Calculated properties

formula, space group, system, theory, remark, A(⁹¹Zr) principal value (smallest in magnitude) [MHz], ⁹¹Zr principal hyperfine coupling constant of intermediate magnitude [MHz], largest-magnitude principal value of the ⁹¹Zr hyperfine tensor [MHz]
monoclinic zirconium(IV) oxide, P21/c, "Si-for-Zr substitution (Si_Zr), charge +1, spin 1/2, about C1 symmetry, nucleus: Zr with 7 O at 2.08 to 2.19 Å, 2.08 Å from the atom with the most spin", HSE06, the isotropic part is numerically unsure by about 3 MHz; the isotropic part lacks core polarization, 13.6, 14.2, 15.3